First-principles data

We ran HSE on hexagonal TiNbAl (space group P6<sub>3</sub>/mmc) (+3.6% shear deformation between [11-20] and [1-100]) (remark: without LO-TO splitting) and found that its highest zone-center phonon is 367 cm-1.

When K2YO6Br (space group Fm-3m) is calculated with vdW-DF-cx (remark: without LO-TO splitting), the highest zone-center phonon is 708 cm-1.

We ran HSE12s on tetragonal TiIrCo<sub>2</sub> (space group P4/mmm) and found that its density of states within about 0.2 eV of the Fermi level is 0.497 states/eV per atom and its mean Fermi velocity is 4.642 10⁵ m/s.

We ran r²SCAN+D4+SOC on orthorhombic MgSiPAs (space group I2<sub>1</sub>2<sub>1</sub>2<sub>1</sub>) and found that its hole mass (harmonic mean over directions) is 0.316 m_e.

When tetragonal MnCo<sub>2</sub>Al<sub>3</sub> (space group P4/mmm) is calculated with GGA-PBEsol, the lowest optical phonon at the zone centre (negative if imaginary) is 168.8 cm⁻¹.

When monoclinic K<sub>2</sub>GaAlO<sub>4</sub> (space group P2/m) is calculated with GGA-PBEsol, the formation energy is -2.09 eV/atom.

We ran HISS+SOC on CdZn3Se3Te (space group Pmm2) (+1.2% uniaxial strain along [010]) and found that its computed band gap is 1.95 eV.

When orthorhombic TiW<sub>2</sub>MoSi<sub>8</sub> (space group Cmmm) is calculated with PET-OMat-S (machine-learned potential), the volume is 13.8 Å³/atom.

When Tl2ZnGeS4 (space group I-42m) (on the lattice of Tl2CdGeS4) is calculated with GW (G0W0@HSE06), the computed band gap is 2.04 eV.

We ran r²SCAN on tetragonal NiSn<sub>4</sub> (space group I4/mmm) ((001) plane strained biaxially by -1.2%) (remark: doubtful) and found that its energy relative to the unstrained cell is 3.244 meV/atom.

When Cr3Si-type V<sub>3</sub>Pt ((001) plane strained biaxially by +0.8%) is calculated with MS-PBEl, the density of states within about 0.2 eV of the Fermi level is 1.356 states/eV per atom, the energy relative to the unstrained cell is 2.453 meV/atom and the mean in-plane stress, positive in tension is 3.522 GPa.

When orthorhombic Mg<sub>3</sub>ZnO<sub>4</sub> (space group Cmmm) ((001) plane strained biaxially by +1.2%) is calculated with r²SCAN, the longest distance from Mg to its first shell of neighbours is 2.133 Å and the strain normal to the (001) plane is -0.613 %.

We ran RS-DDH on hexagonal SnCdSeTe (space group P6<sub>3</sub>mc) (lattice fixed to that of SnZnSeTe) and found that its computed smallest direct gap is 1.056 eV.

When orthorhombic SnPb<sub>3</sub>C<sub>2</sub>Ge<sub>2</sub> (space group Pmm2) is calculated with SOGGA, the formation energy is 0.95 eV/atom.

We ran HSE on orthorhombic ZrTiNb<sub>2</sub>N<sub>4</sub> (space group Pmm2) (remark: doubtful: it includes the strain energy of another functional's geometry) and found that its formation energy is -1.48 eV/atom.

We ran r²SCAN on orthorhombic Ga<sub>2</sub>AlP<sub>2</sub>N (space group Imm2) and found that its electron effective mass is 0.39 m_e.

We ran SevenNet-l3i5 (machine-learned potential) on tetragonal Ca<sub>3</sub>MgRh<sub>4</sub>N<sub>4</sub> (space group I4/mmm) and found that its bulk modulus is 95 GPa.

We ran GGA-PBEsol on Ag2NiGeS4 (space group I-4) and found that its volume is 19.8 Å³/atom.

We ran r²SCAN on tetragonal Ni<sub>4</sub>Al (space group I4/m) and found that its volume is 10.9 Å³/atom.

We ran LDA (VWN) on monoclinic Pb<sub>4</sub>Te<sub>2</sub>BrCl<sub>3</sub> (space group Cm) (remark: doubtful: it includes the strain energy of another functional's geometry) and found that its energy of mixing from Pb2TeBr2 and Pb2TeCl2 in the R-3m structure is 1.185 meV/atom.

We ran HISS on Mo2Ru3Ni (space group P-6m2) (+2.25% shear strain between [11-20] and [1-100]) and found that its density of states within about 0.2 eV of the Fermi level is 0.569 states/eV per atom, its spin polarisation near the Fermi level is 2.19 % and its largest spin moment on one atom is 0.966 μB.

When BaSrScSbO6 (space group Cm) is calculated with r²SCAN, the volume is 13.5 Å³/atom.

We ran optB86b-vdW on orthorhombic Ta<sub>3</sub>PtN (space group Pmmm) and found that its density of states within about 0.2 eV of the Fermi level is 0.663 states/eV per atom.

We ran LC-ωPBE on trigonal InAl<sub>3</sub>SbAs<sub>3</sub> (space group P3m1) and found that its computed smallest direct gap is 5.597 eV.

When cubic SiSe<sub>2</sub> (space group Pa-3) is calculated with MS1, the density of states within about 0.4 eV of the Fermi level is 0.307 states/eV per atom.

When monoclinic MgHgSeTe (space group Cm) is calculated with HSE, the formation energy is -0.73 eV/atom.

We ran PET-MAD-S 1.6 (machine-learned potential) on orthorhombic Ca<sub>3</sub>In<sub>2</sub>Ge (space group Cmmm) and found that its volume is 26.9 Å³/atom.

We ran r²SCAN on wurtzite ZnSe (+1.8% shear deformation between [11-20] and [1-100]) and found that its energy relative to the unstrained cell is 0.710 meV/atom and its shear stress is 0.544 GPa.

We ran r²SCAN-L on Ti6Cd2Cu (space group Fmmm) (+0.75% uniaxial strain along [010]) and found that its density of states within about 0.2 eV of the Fermi level is 0.825 states/eV per atom.

We ran HSE on orthorhombic InGaPSb (space group Pmm2) (+3% [100] uniaxial strain, lateral dimensions fixed) and found that its mean distance to the nearest neighbour is 2.591 Å, its shortest distance from Sb to its first shell of neighbours is 2.641 Å and its longest distance from Sb to its first shell of neighbours is 2.795 Å.

We ran GGA-PBEsol on Hf4CoPd (space group P4/mmm) and found that its magnetic moment is 0.07 μB/atom.

We ran HSE on monoclinic Be<sub>2</sub>ZnCdTe<sub>4</sub> (space group Pc) and found that its density is 5.487 g/cm³, its mean distance to the nearest neighbour is 2.516 Å, its lattice constant a is 6.947 Å, its lattice constant b is 7.263 Å, its lattice constant c is 10.95 Å and its β of the conventional cell is 129.3 °.